First-principles data

| compound | symmetry | case | functional | a$_{iso}$(¹¹B) [MHz] | b(¹¹B) (A∥ = a + 2b) [MHz] | ¹¹B quadrupolar coupling constant C$_{Q}$ [MHz] | integrated spin magnetization in the atom's Voronoi volume [electrons] |
|---|---|---|---|---|---|---|---|
| h-BN | #194 | C$_{N}$–C$_{B}$ pair, at the measured lattice, charge +1, spin 1/2, about C2v symmetry, nucleus: B with 2 N at 1.43 Å and 1 C at 1.54 Å, 1.54 Å from the atom with the most spin, mean of 2 alike | PBEsol on HSE06 geometries | -12.4 | 0.99 | 3.73 | 0.011 |